{"compound": "4H-SiC", "space_group": "P63mc", "system": "Ga on Si's site next to Sc on Si's site, 4H polytype, charge -1, spin 1/2, on the hexagonal site of Si and the quasi-cubic site of Si, about Cs symmetry, nucleus: Si with 4 C at 1.83 to 1.88 Å, 1.83 Å from the atom with the most spin, mean of 2 alike", "method": "PBEsol on HSE06 geometries", "remark": "the isotropic part lacks core polarization", "A_iso(²⁹Si) [MHz]": 16.4, "²⁹Si anisotropic HFCC A_aniso (A∥ = A_iso + 2A_aniso) [MHz]": 0.30}
{"compound": "Si", "system": "(Bi_Si + Pt_Si) complex, charge 0, spin 1/2, about Cs symmetry, nucleus: Si with 3 Si at 2.34 Å and 1 Bi at 2.63 Å, 4.43 Å from the atom with the most spin", "method": "PBEsol on HSE06 geometries", "remark": "the ground state is unsure; the isotropic part lacks core polarization", "A_iso(²⁹Si) [MHz]": -13.3, "²⁹Si anisotropic HFCC A_aniso (A∥ = A_iso + 2A_aniso) [MHz]": -7.62}